Task: estimate the r2SCAN+rVV10 result for the reaction Hacac → C5H7O2* + H* (by C-H scission; Hacac = acetylacetone (enol)) on bare Mo(110) (1.12 nm² cell) (remark: this method missed its lab check on barriers).
Answer: activation barrier (from the adsorbed state) 0.21 eV and transition-state energy (relative to the separated reactants) -2.71 eV

Task: estimate the rev-vdW-DF2//r2SCAN+rVV10 result for the reaction Ge2H6(g) → GeH3* + GeH3* (dissociative adsorption) at neighbouring atoms of two dimers in one row (bare Ge and bare Ge) on otherwise hydrogen-covered silicon (001)-(2×1) surface (2.36 nm² simulation cell) (remark: r2SCAN+rVV10 missed its lab check on barriers).
Answer: activation barrier (from the adsorbed state) 0.55 eV, transition-state energy (relative to the separated reactants) -0.07 eV, reverse barrier 2.23 eV and overall barrier (largest rise from any state to a later one) 0.55 eV

Task: estimate the HSE06-D3(BJ)//r2SCAN+rVV10 result for the etch step (*C)3SiH + HF(g) → (*C)2SiHF + *CH (HF breaking the Si-C back bond) on 4H-SiC(0001) surface with each topmost Si atom terminated by one H atom (lateral cell size: 0.98 nm²) (remark: r2SCAN+rVV10 missed its lab check on barriers; on the hexagonally stacked one of this polytype's two terraces).
Answer: activation barrier (from the adsorbed state) 2.34 eV, transition-state energy (relative to the separated reactants) 2.23 eV and reverse barrier 1.62 eV

Task: estimate the optB88-vdW//r2SCAN+rVV10 result for the reaction hexyne → C6H9* + H* (by C-H scission; hexyne = 3-hexyne) on W (110), bare (1.13 nm² periodic slab model) (remark: r2SCAN+rVV10 missed its lab check on barriers).
Answer: activation barrier (from the adsorbed state) 0.55 eV and transition-state energy (relative to the separated reactants) -3.75 eV

Q: What does HSE06-D3(BJ)//r2SCAN+rVV10 give for the etch step (*Ge)2(*GeH)GeH + H2(g) → (*Ge)2GeH2 + *GeH2 (H2 breaking the Ge-Ge dimer bond) on H/Ge(100)-(2×1) with H-Ge-Ge-H dimers (lateral cell size: 1.28 nm²) (remark: r2SCAN+rVV10 missed its lab check on barriers)?
A: The activation barrier (from the adsorbed state) is 2.07 eV, the transition-state energy (relative to the separated reactants) is 2.03 eV and the reverse barrier is 2.08 eV.

Task: estimate the rev-vdW-DF2//r2SCAN+rVV10 result for the reaction Ge2H6 → GeH2(GeH3)* + H* on clean silicon (100) surface with p(2×2) ordering of buckled dimers (1.18 nm² periodic slab model) (remark: r2SCAN+rVV10 missed its lab check on barriers; a lower path may exist).
Answer: activation barrier (from the adsorbed state) 0.20 eV and transition-state energy (relative to the separated reactants) -0.47 eV

Task: estimate the RPBE//r2SCAN+rVV10 result for the ligand transfer F* + GeCl4 → Cl* + GeFCl3, which hands Cl to a top Zn atom (originally bonded to 4 F and 1 O) on fluorine-passivated wurtzite ZnO(101̄0) with 11.9 fluorine atoms per nm² (in-plane supercell area: 1.34 nm2) (remark: r2SCAN+rVV10 missed its lab check on barriers; the surface is metastable, as it has a lower form).
Answer: activation barrier (from the adsorbed state) 0.62 eV, transition-state energy (relative to the separated reactants) 1.04 eV, reverse barrier (from the adsorbed products) 1.05 eV and overall barrier (largest rise from any state to a later one, desorption included) 1.04 eV

Task: estimate the optB88-vdW//r2SCAN+rVV10 result for the reaction OH* + triazole → C2H2N3* + H2O (triazole = 1,2,4-triazole) on OH-terminated amorphous SiO₂ (4.1 OH nm⁻²) (1.45 nm² periodic slab model) (remark: r2SCAN+rVV10 missed its lab check on barriers; one patch of a glass that a learned potential made; the slab has a lower form).
Answer: activation barrier (from the adsorbed state) 1.39 eV and transition-state energy (relative to the separated reactants) 0.06 eV

Q: What does HSE06-D3(BJ)//r2SCAN+rVV10 give for the ligand transfer F* + Si(CH3)4 → CH3* + SiF(CH3)3, which hands CH3 to a top In atom (originally bonded to 6 F) on (011̄2) InF₃ (in-plane supercell area: 1.17 nm2) (remark: r2SCAN+rVV10 missed its lab check on barriers; a lower path may exist)?
A: The activation barrier (from the adsorbed state) is 0.89 eV, the transition-state energy (relative to the separated reactants) is 0.45 eV, the reverse barrier (from the adsorbed products) is 1.53 eV and the overall barrier (largest rise from any state to a later one, desorption included) is 0.98 eV.

Q: What does RPBE//r2SCAN+rVV10 give for the reaction Mo(MeCp)(CO)2(NO) → O* + C8H7MoNO2* (Mo(MeCp)(CO)2(NO) = dicarbonyl(methylcyclopentadienyl)(nitrosyl)molybdenum) on bare C54-TiSi2(001) (1.57 nm² cell) (remark: r2SCAN+rVV10 missed its lab check on barriers; other bonds change too; the adsorbed molecule has a nearly broken bond; the slab has a lower form)?
A: The activation barrier (from the adsorbed state) is 0.16 eV.

Task: estimate the RPBE//r2SCAN+rVV10 result for the reaction O-H* + O-Zr(NEtMe)3* → (O)2Zr(NEtMe)2* + HNEtMe (later ligand exchange; following O-H* + Zr(NEtMe)4 → O-Zr(NEtMe)3* + HNEtMe; the grafted Zr is bonded to two O of the surface) on monoclinic ZrO₂(1̄11) ALD starting surface with 4.5 bridging hydroxyls (OH) per nm² (1.33 nm² simulation cell) (remark: r2SCAN+rVV10 missed its lab check on barriers).
Answer: activation barrier 0.62 eV and reverse barrier (from the adsorbed products) 0.66 eV

Task: estimate the r2SCAN+rVV10 result for the reaction MoCl5 → MoCl4* + Cl* at a full inhibitor layer of 3-hexyne (bound by hexyne + H* → C6H11*; 2.5 per nm²) on OH-terminated amorphous HfO₂ (6.7 OH nm⁻²) (1.19 nm² periodic slab model) (remark: not checked against measurements; an unconfirmed saddle; includes a rearrangement of the surface; one patch of a glass that a learned potential made; the adsorbed precursor is ionized, so this holds only at about one per cell).
Answer: activation barrier (from the adsorbed state) 0.94 eV

Task: estimate the optB88-vdW//r2SCAN+rVV10 result for the reaction [C5H7O2]* + WF6 → F* + [C5H7O2]WF5* at a full inhibitor layer of acetylacetone (enol) (bound by Hacac → C5H7O2* + ½ H2; 3.4 per nm²), less one molecule per cell, on clean TiN(100) (1.78 nm² periodic slab model) (remark: not checked against measurements; from a constrained structure, not a true saddle; its electronic state is in doubt; the adsorbed precursor is ionized, so this holds only at about one per cell).
Answer: activation barrier (from the adsorbed state) 0.73 eV

Task: estimate the rev-vdW-DF2//r2SCAN+rVV10 result for the reaction NH2* + Hthd → thd* + NH3 (Hthd = 2,2,6,6-tetramethyl-3,5-heptanedione (enol)) on amorphous Si3N4 with 4.3 NH2 and 4.3 NH per nm² (2.33 nm² cell) (remark: r2SCAN+rVV10 missed its lab check on barriers; a higher saddle may lie on the way; its edge-sharing tetrahedra may be unusually reactive; one patch of a glass that a learned potential made; the slab has a lower form).
Answer: activation barrier (from the adsorbed state) 1.00 eV and transition-state energy (relative to the separated reactants) 0.27 eV

Q: What does RPBE//r2SCAN+rVV10 give for the reaction SiMe3(NMe2) → SiMe3* + NMe2* (dissociative adsorption) on bare α-Al₂O₃ surface with (0001) orientation (1.37 nm² simulation cell) (remark: r2SCAN+rVV10 missed its lab check on barriers)?
A: The activation barrier (from the adsorbed state) is 1.92 eV, the transition-state energy (relative to the separated reactants) is 1.08 eV and the reverse barrier is 0.77 eV.

Q: What does r2SCAN+rVV10 give for the ligand transfer F* + Sn(acac)2 → acac* + SnF(acac), which hands acac to a top Zr atom (originally bonded to 6 F) on (100) surface of β-ZrF₄ (in-plane supercell area: 1.54 nm2) (remark: this method missed its lab check on barriers; a lower path may exist)?
A: The activation barrier (from the adsorbed state) is 0.02 eV, the transition-state energy (relative to the separated reactants) is -1.75 eV, the reverse barrier (from the adsorbed products) is 1.13 eV and the overall barrier (largest rise from any state to a later one, desorption included) is 1.66 eV.

Q: What does rev-vdW-DF2//r2SCAN+rVV10 give for the etch step *AgBr + *Br → AgBr2(g) (the Ag is an adatom, and takes Br from the terrace) on Ag(111) with 3.5 Br/nm² on the terrace (in-plane supercell area: 1.15 nm2) (remark: not checked against measurements; another form of the site takes a further ligand with no barrier)?
A: The activation barrier is 0.03 eV and the reverse barrier (from the adsorbed products) is 0.06 eV.

Task: estimate the r2SCAN+rVV10 result for the reaction SiMe3(NHSiMe3) → C6H18NSi2* + H* (by C-H scission; SiMe3(NHSiMe3) = hexamethyldisilazane) on Cu (111), bare (0.88 nm² periodic slab model) (remark: this method missed its lab check on barriers; crowded by its periodic images).
Answer: activation barrier (from the adsorbed state) 1.28 eV and transition-state energy (relative to the separated reactants) 0.46 eV

Q: What does r2SCAN+rVV10 give for the reaction SiH4 → SiH3* + H* (dissociative adsorption) on bare Ru(0001) facet (1.01 nm² simulation cell) (remark: this method missed its lab check on barriers; a lower path may exist; no saddle was found)?
A: The activation barrier (from the start of the path) is 0.00 eV.

Q: What does r2SCAN+rVV10 give for the reaction Si-N + HBr → Si-Br + H-N of one molecule with one Si-N bond in a-SiCN:H with 39 at.% H (modeled as Si₃₆N₂₂C₂₈H₅₄) (site-averaged over 3 representative bonds) (remark: barely checked against measurements; the glass is a bond-switching model; probably about 0.2 eV too low, to judge by coupled cluster on molecules; many such bonds gave no path; at some sites the molecule is no longer intact at the start)?
A: The activation barrier (from the molecule's lowest state beside the bond) is 0.79 eV.

Q: What does HSE06-D3(BJ)//r2SCAN+rVV10 give for the reaction SiMe3(NMe2) → SiMe3* + NMe2* (dissociative adsorption) on bare GaN(10-10) (0.99 nm² cell) (remark: r2SCAN+rVV10 missed its lab check on barriers)?
A: The activation barrier (from the adsorbed state) is 0.41 eV, the transition-state energy (relative to the separated reactants) is -1.44 eV and the reverse barrier is 1.00 eV.

Q: What does rev-vdW-DF2 on r2SCAN+rVV10 geometries give for the reaction Mg-O + H2O → Mg-OH + H-O of one molecule with one Mg-O bond in amorphous phase of CaMgSi₂O₆ (at one 1.91 Å bond picked as typical, with the attacked Mg bonded to 4 O, and the leaving O to 1 Si, 1 Mg and 1 Ca at angles of 98° and 142° to the bond) (remark: barely checked against measurements; a learned potential made the glass; other bonds change too; probably about 0.2 eV too low, to judge by coupled cluster on molecules; the search is unsure in glasses with a metal; includes the molecule's move from another atom, where it may react more easily; the attacked bond doesn't fully break)?
A: The activation barrier (from the molecule's lowest state beside the bond) is 1.10 eV.